Computed values

At the r²SCAN level, Pd<sub>3</sub>Cd (space group P6<sub>3</sub>/mmc) shows a density of 11.26 g/cm³, a mean distance to the nearest neighbour of 2.803 Å, a lattice constant a of 5.635 Å, a lattice constant c of 4.629 Å and a mean distance from the Cd site to its 12 nearest neighbours of 2.827 Å.
According to GGA-PBEsol, Hg<sub>2</sub>MnPN<sub>4</sub> (space group Fmm2) has a density of 8.920 g/cm³, a mean distance to the nearest neighbour of 1.853 Å, a lattice constant a of 6.413 Å, a lattice constant b of 6.414 Å, a lattice constant c of 9.832 Å and a mean distance from the Hg site to its 4 nearest neighbours of 2.277 Å.
According to GGA-PBEsol, CuSnBiSb (space group Pm) has a density of 7.062 g/cm³, a mean distance to the nearest neighbour of 2.624 Å, a lattice constant a of 7.445 Å, a lattice constant b of 4.322 Å, a lattice constant c of 7.497 Å and a β of the conventional cell of 90.17 °.
According to r²SCAN, Pb<sub>2</sub>SnCdTe<sub>4</sub> (space group R3m) (R3m configuration, 10% heteroatomic pairs) has a density of 7.395 g/cm³, a mean distance to the nearest neighbour of 3.174 Å, a lattice constant a of 4.511 Å and a lattice constant c of 88.38 Å.
According to r²SCAN, NbVN<sub>2</sub> (space group Fdd2) has a density of 7.305 g/cm³, a mean distance to the nearest neighbour of 2.108 Å, a lattice constant a of 5.703 Å, a lattice constant b of 11.06 Å and a lattice constant c of 9.907 Å.
At the r²SCAN level, Cs<sub>2</sub>RbCoO<sub>6</sub> (space group Fm-3m) shows a density of 4.397 g/cm³ and a lattice constant a of 9.145 Å.
According to r²SCAN, MgAgP (space group P4/nmm) has a density of 5.114 g/cm³, a mean distance to the nearest neighbour of 2.617 Å, a lattice constant a of 3.959 Å, a lattice constant c of 6.759 Å and a mean distance from the Ag site to its 12 nearest neighbours of 2.859 Å.
At the r²SCAN level, ScMo2AlIn3 (space group Cm) shows a density of 7.514 g/cm³, a mean distance to the nearest neighbour of 2.746 Å, a lattice constant a of 9.856 Å, a lattice constant b of 5.548 Å, a lattice constant c of 9.834 Å and a β of the conventional cell of 90.09 °.
According to r²SCAN, LaAgPb (space group P6<sub>3</sub>mc) has a density of 9.098 g/cm³, a mean distance to the nearest neighbour of 3.021 Å, a lattice constant a of 4.905 Å, a lattice constant c of 7.953 Å and a mean distance from the Ag site to its 10 nearest neighbours of 3.290 Å.
At the r²SCAN level, Pd<sub>4</sub>CdAg<sub>2</sub> (space group Immm) shows a density of 11.10 g/cm³, a mean distance to the nearest neighbour of 2.797 Å, a lattice constant a of 2.923 Å, a lattice constant b of 3.815 Å, a lattice constant c of 20.23 Å and a mean distance from the Cd site to its 12 nearest neighbours of 2.850 Å.
At the r²SCAN level, Ba<sub>5</sub>TaSb<sub>3</sub>O<sub>15</sub> (space group P3m1) shows a density of 7.083 g/cm³, a mean distance to the nearest neighbour of 2.101 Å, a lattice constant a of 5.799 Å, a lattice constant c of 11.86 Å and a mean distance from the Ba site to its first shell of neighbours of 2.756 Å.
At the GGA-PBEsol level, MoMn<sub>2</sub>Al<sub>5</sub> (space group I4/mmm) shows a density of 5.139 g/cm³, a mean distance to the nearest neighbour of 2.584 Å, a lattice constant a of 3.802 Å, a lattice constant c of 15.23 Å and a mean distance from the Mo site to its 12 nearest neighbours of 2.784 Å.
At the r²SCAN level, InAlTe<sub>2</sub> (space group R-3m) shows a density of 5.730 g/cm³, a mean distance to the nearest neighbour of 2.968 Å and a lattice constant a of 4.141 Å.
Experiment gives unstrained CuBC4N4 (P-43m) a density of 1.94 g/cm³ (experimental density, not X-ray). At the HSE level, copper(I) tetracyanoborate (space group P-43m) ((110) plane strained biaxially by -2%) shows a density of 1.864 g/cm³, a mean distance to the nearest neighbour of 1.275 Å, a shortest distance from C to its first shell of neighbours of 1.150 Å, a longest distance from C to its first shell of neighbours of 1.151 Å and a strain normal to the (110) plane of 2.727 %.
At the GGA-PBEsol level, FePt<sub>2</sub>Ag (space group P4/mmm) shows a density of 15.80 g/cm³, a mean distance to the nearest neighbour of 2.644 Å, a lattice constant a of 2.755 Å, a lattice constant c of 7.672 Å and a mean distance from the Ag site to its 12 nearest neighbours of 2.829 Å.
Measurements on RuS2 (C2 type, Pa-3) find a density of 6.14 g/cm³. According to r²SCAN, ruthenium(IV) sulfide (space group P4<sub>2</sub>/mnm) has a density of 5.277 g/cm³, a mean distance to the nearest neighbour of 2.320 Å, a lattice constant a of 5.339 Å, a lattice constant c of 3.646 Å and a mean distance from the S site to its 3 nearest neighbours of 2.329 Å.
According to r²SCAN, Zr<sub>6</sub>RuC (space group P-1) has a density of 6.919 g/cm³, a mean distance to the nearest neighbour of 2.313 Å, a lattice constant a of 5.132 Å, a lattice constant b of 5.805 Å, a lattice constant c of 5.862 Å and a mean distance from the C site to its 6 nearest neighbours of 2.277 Å.
At the GGA-PBEsol level, HfTiS<sub>4</sub> (space group I-4) shows a density of 3.770 g/cm³, a mean distance to the nearest neighbour of 2.278 Å, a lattice constant c of 10.18 Å and a mean distance from the Hf site to its 4 nearest neighbours of 2.383 Å.
According to GGA-PBEsol, Ta4V2FeCo (space group P4/mmm) has a density of 13.48 g/cm³, a mean distance to the nearest neighbour of 2.652 Å, a lattice constant a of 3.077 Å, a lattice constant c of 24.48 Å and a mean distance from the Co site to its 8 nearest neighbours of 2.644 Å.
According to GGA-PBEsol, Zr2MnS4 (space group Fd-3m) (spins alternating (001) planes) has a density of 4.321 g/cm³ and a mean distance to the nearest neighbour of 2.372 Å.
According to r²SCAN, LaPt<sub>4</sub>In (space group Cmmm) has a density of 14.60 g/cm³, a mean distance to the nearest neighbour of 2.783 Å, a lattice constant a of 5.571 Å, a lattice constant b of 9.351 Å, a lattice constant c of 4.515 Å and a mean distance from the Pt site to its first shell of neighbours of 2.878 Å.
At the r²SCAN level, InB<sub>2</sub>N<sub>2</sub>P (space group P3m1) shows a density of 4.877 g/cm³, a mean distance to the nearest neighbour of 1.767 Å, a lattice constant a of 3.116 Å, a lattice constant c of 15.83 Å and a mean distance from the In site to its first shell of neighbours of 2.074 Å.
According to r²SCAN, MgHg<sub>4</sub>S<sub>4</sub>Te (space group I-4m2) has a density of 6.642 g/cm³, a mean distance to the nearest neighbour of 2.571 Å, a lattice constant a of 4.277 Å, a lattice constant c of 29.58 Å and a mean distance from the Hg site to its 4 nearest neighbours of 2.639 Å.
According to r²SCAN, Cs<sub>4</sub>Sr<sub>2</sub>Cl<sub>4</sub>IBr<sub>3</sub> (space group Amm2) has a density of 3.400 g/cm³, a mean distance to the nearest neighbour of 3.136 Å, a lattice constant a of 7.987 Å, a lattice constant b of 7.988 Å, a lattice constant c of 18.61 Å and a mean distance from the Sr site to its 6 nearest neighbours of 2.911 Å.